MACE-MPA-0 (machine-learned potential) run on tetragonal Ti-Nb-Co compound Ti4NbCo [No. 123], +2.25% shear strain between [001] and [100] (remark: doubtful: it relaxed to a cell whose proportions differ from the given one's by over 8%) finished: lowest optical phonon at the zone centre (negative if imaginary) = 65.55 cm⁻¹
PET-MAD-S 1.6+D3(BJ) (machine-learned potential) run on SrAl2S2Se2 [Cccm] finished: shear modulus (Hill average) = 24.93 GPa, Young's modulus (Hill average) = 62.04 GPa, Poisson's ratio (Hill average) = 0.244, longitudinal speed of sound in a polycrystal = 4.604 km/s, transverse speed of sound in a polycrystal = 2.678 km/s, elastic Debye temperature = 303.2 K
DFT-r2SCAN run on trigonal CsLiZrF6 (cesium lithium zirconium fluoride) [No. 149] finished: density = 3.417 g/cm³, mean distance to the nearest neighbour = 2.130 Å, lattice constant a = 5.451 Å, lattice constant c = 6.517 Å, mean distance from the Zr site to its 6 nearest neighbours = 2.016 Å
DFT (LDA) run on trigonal CaCu2Se2 (calcium copper selenide) [No. 164] (remark: without LO-TO splitting) finished: highest zone-center phonon frequency = 225 cm-1
HSE12s run on tetragonal SrRhSi6 (strontium rhodium silicide) [No. 123] finished: density of states within about 0.2 eV of the Fermi level = 0.152 states/eV per atom
DFT-HSE06 run on TaWSi2C4 [P3m1] finished: density of states within about 0.2 eV of the Fermi level = 0.279 states/eV per atom
r2SCAN+SOC run on Tl2In3P3S3 [Pm] finished: formation energy = -0.31 eV/atom
evGW0@r2SCAN run on cubic K2BiIO6 [No. 225] finished: theoretical band gap = 2.97 eV